DFT results

According to r2SCAN, the Cl_Mo–F_Mo pair (with F off-center) in cubic Mo (space group Im-3m) (108-site supercell) (remark: the two sharing one site, which wasn't tried, may be lower) has a Cl–F separation in the most stable configuration found of 2.41 angstrom. According to PBEsol, volume diffusion of iron in copper (remark: the same calculation in r2SCAN missed its lab check) has a substitutional Fe energy relative to the most stable Fe site there of 0.00 eV and an E(Fe_Cu + V_Cu pair) − E(most stable Fe state there) of 1.24 eV. According to HSE06, gallium on the hafnium site near the interface of a-HfO2 on a-In3GaZn2O8 (2.0 Å into the amorphous HfO2 from interface 2, at a site bonded to 7 O) (remark: one site in one model; a metastable level; this method missed its lab check) has a 0/-1 CTL referenced to the VBM of amorphous In3GaZn2O8 of 0.82 eV, a trap depth below the conduction band of amorphous In3GaZn2O8, 0/-1 transition of 1.44 eV, a 0/-1 CTL referenced to the VBM of amorphous HfO2 of 0.77 eV and a trap depth below the conduction band of amorphous HfO2, 0/-1 transition of 4.79 eV. At the ωB97M-V/SMD//B3LYP-D4 level, the intermediate in the aqueous cleavage of the Si-O bond of Si(OH)3-OHf(OH)3 (a cluster model of a silicate of Hf) by water (helped by H3PO4) (3 further explicit waters, etchant at 1 mol/L, associative path; at this point: adduct) shows a Si-O Wiberg bond order (bond to the leaving group) of 0.47, an IAO partial charge of the central Si of 1.88 e and an IAO charge on the leaving O of -0.83 e. At the PBEsol level, (C, O)-codoped wurtzite Al0.67Sc0.33N (4.17% and 4.17% of anion sites, respectively) (stress-free, one quasi-random Al32Sc16C2N44O2 cell, uniform polarization reversal through the layered hexagonal structure) (remark: not checked against measurements) shows an energy barrier to polarisation reversal, ΔEb of 56.9 meV per formula unit, an E_reversed − E_initial (dopants fixed in place) of 20.3 meV per formula unit and a half of the polarisation reversal 2P_s along the c-axis of 100.8 μC/cm2. According to r2SCAN, an O atom (bonded to 2 In and 1 Ga; 3.72 Å from the defect) at interstitial H (charge +1; as a hydroxyl; nearest metals Ga at 2.5 Å, In at 2.5 Å, In at 2.6 Å, In at 2.6 Å and In at 3.1 Å) in amorphous In-Ga oxide (In:Ga = 3:1) (remark: not checked against measurements; a learned potential made the glass; without the cell's charged background, about 0.2 eV higher per unit of positive charge; with the core hole its sign may differ) has an O 1s binding energy shift without final-state effects, relative to the O average in the defect-free film of -0.21 eV and an initial-state O 1s core-level binding energy shift relative to the same atom in the defect-free structure of 0.04 eV. At the RPBE on r2SCAN geometries level, Pd impurity in trigonal Nb2N (space group P-31m) (rich limits set by the pure elements or spontaneous vacancies, ignoring other compounds) (remark: not checked against measurements; a lower, disordered structure isn't counted; this route is in doubt) shows an equilibrium interstitial diffusion activation energy Q in the Nb-rich limit, measured from its lowest-energy site of 4.03 eV and an equilibrium interstitial diffusion activation energy Q in the N-rich limit, measured from its lowest-energy site of 5.25 eV. At the rev-vdW-DF2 level, the band of the Si-O stretch of O bonded to Hf and Si (mixed with the Hf-O stretch of O bonded to Hf and Si; one mode per cell) at the reacting site after the step O-HfCl3* + H2O2 → O-HfCl2(OOH)* + HCl (earlier: HfCl4 binds at O-H and loses Cl as HCl) on α-cristobalite SiO2(101) slab bearing 4.9 single silanols (≡Si-OH) per square nanometer of surface (1.6 nm² cell) (remark: such values missed their lab check in r2SCAN+rVV10; the product may have lower forms) shows a harmonic frequency of 987 1/cm. At the r2SCAN level, an In atom (neighbours O at 2.11, 2.14, 2.15, 2.17 and 2.21 Å; nearest metal In at 3.14 Å; 5.03 Å from the defect) at an O vacancy holding one H (charge 0; as H on metal; the missing O was bonded to 1 In and 3 Zn; nearest metals Zn at 2.0 Å, Zn at 2.0 Å, In at 2.2 Å, Zn at 2.8 Å and In at 3.0 Å) in amorphous phase of In-Ga-Zn-O with 3:1:1 cation stoichiometry (remark: not checked against measurements; a learned potential made the glass; it may ionize in a larger cell; this method's Ga and In couplings were 30 to 70% too small in two measured radicals; the isotropic part lacks core polarization; this form is never the stable one in HSE06) shows a ¹¹⁵In isotropic hyperfine coupling constant of 136 MHz, a principal ¹¹⁵In hyperfine coupling constant of least magnitude of 132 MHz, a ¹¹⁵In HFCC (intermediate-magnitude principal component) of 133 MHz and a ¹¹⁵In hyperfine interaction along the principal axis of strongest coupling of 142 MHz. At the r2SCAN+rVV10 level, a Cl atom (bonded to 2 Zn of the surface) of reacted Cl2 (split into Cl (on Zn) and Cl (on O and Zn)) on hydroxylated (0001) surface of wurtzite ZnO with 5.6 bridging OH groups per nm² (coverage 0.92 per nm²) (remark: the slab has an unscreened polarization field; other products may be lower) shows a shortest adsorbate–surface Cl–Zn distance of 2.49 angstrom, a longest Cl–Zn bond length to the surface of 2.50 angstrom and a height z (z = 0 at the top heavy atom of the adsorbate-free surface) of 0.7 angstrom. At the r2SCAN+rVV10//rev-vdW-DF2 level, the reaction CH3CHCH3* → CH3CCH3* + H* on Al/Cu-terminated θ-CuAl2(101) (remark: not checked against measurements) shows a reaction energy E_rxn, non-interacting separate adsorbates of 0.58 eV. At the RPBE//r2SCAN+rVV10 level, the reaction O(surface) + H2S(g) → S(surface) + H2O(g) on bixbyite-structure Y2O3(111) slab, originally clean, partially S-exchanged (3.1 O per nm² replaced) (1.94 nm² cell) (remark: not checked against measurements) shows a mean reaction energy between zero coverage and this coverage of 0.08 eV and a ΔEr averaged over the coverage interval starting at 1.5 nm⁻² and ending at this coverage of 0.23 eV. At the rev-vdW-DF2 level, the band of the Hf-O stretch of OH bonded to three Hf (one mode per cell) at the reacting site after the step O-H* + HfCl4 → O-HfCl3* + HCl on hydroxylated (001) face of monoclinic-phase HfO2 with bridge-bonded OH at an areal density of 7.6 nm⁻² (1.1 nm² cell) (remark: such values missed their lab check in r2SCAN+rVV10; the product may have lower forms; less sure, as it couples to atoms that were held) shows a harmonic frequency of 474 1/cm. At the r2SCAN ΔSCF level, a Ga atom (with a share of the trapped electrons; neighbours O at 1.87, 1.89 and 2.07 Å; nearest metal Ga at 2.54 Å; 4.54 Å from the defect) at interstitial H (charge -1; as a hydroxyl; nearest metals Ga at 2.4 Å, Ga at 2.6 Å, Zn at 2.7 Å, Ga at 2.8 Å and Ga at 2.8 Å) in amorphous gallium-zinc oxide (1:1 Ga:Zn) (remark: not checked against measurements; a learned potential made the glass; metals trap two of the electrons; without the cell's charged background, about 0.2 eV higher per unit of positive charge) shows a core-electron binding energy shift ΔCEBE of Ga 2p from the Ga mean in the defect-free film of -0.30 eV. At the HISS level, a Tc-for-Zr substitution in m-ZrO2 (net spin 2 μB at charge -1 and 1 μB at charge -2) (remark: the spin is unsure; such barriers missed their lab check, and real ones can be far lower) shows an electron capture barrier Eb (classical, CCD, initial charge state q = -1) of 0.01 eV and a Marcus activation energy for electron capture by the defect in charge state -1 of 0.01 eV. At the HSE06 on r2SCAN geometries level, crystalline InP (F-43m) containing 6.25 Sn_P impurities per hundred P sites (1.2×10²¹ cm⁻³) (periodic array of neutral dopants, at the undoped r2SCAN+rVV10 lattice, no spin-orbit coupling) (remark: not checked against measurements) shows a theoretical undoped band-gap energy Eg0 of 1.389 eV.